DFT results

Within HSE06+D3(BJ), antimony replacing tellurium (Sb_Te) (site 3 of 4) in Zn5HgSe2Te4 in P3m1, #156 (25% Sb) (remark: doubtful) is found to have a total magnetic moment per cell of 0.250 μB and a largest on-site spin moment of 0.108 μB.

PbGe in F-43m, #216 was studied in AM05, where its electronic DOS in a window of about ±0.4 eV centered on the Fermi energy equals 0.174 states/eV per atom.